DFT results

rhombohedral Li₄Pd₃Ga [R3̄m]
functional: r2SCAN
net moment: 0.00 μB per atom

orthorhombic RbCuThTe₃ [Cmcm]
functional: r2SCAN+rVV10
net moment: 0.00 μB per atom

triclinic MoTe₆O₆F₃₀ [P1̄]
functional: r2SCAN+D4
net moment: 0.00 μB per atom

orthorhombic ScZr₂N₃ [Immm]
functional: r2SCAN
net moment: 0.00 μB per atom

triclinic Ba₁₅FeP₄₈ [P1]
functional: r2SCAN+rVV10
remark: the magnetic order is undecided
net moment: 0.06 μB per atom

tetragonal Sr₂Zn₃As₂O₂ [I4/mmm]
functional: r2SCAN
net moment: 0.00 μB per atom

orthorhombic Rb₂Zn₃S₄ [Ibam]
functional: r2SCAN
net moment: 0.00 μB per atom

tetragonal Sc₁₀C₃Sb₄ [I4/mmm]
functional: r2SCAN
net moment: 0.00 μB per atom

triclinic MgMo₂O₂(PO₄)₂ [P1]
functional: r2SCAN+U
net moment: 0.00 μB per atom

triclinic Y₇Al₂₄NbO₄₈ [P1]
functional: r2SCAN
remark: the magnetic order is undecided
net moment: 0.03 μB per atom

monoclinic NdSbO₄ [C2/c]
functional: HSE06
remark: 4f moments left out
net moment: 0.00 μB per atom

monoclinic KRe₂O₄F₇ [P2/c]
functional: r2SCAN+rVV10
net moment: 0.00 μB per atom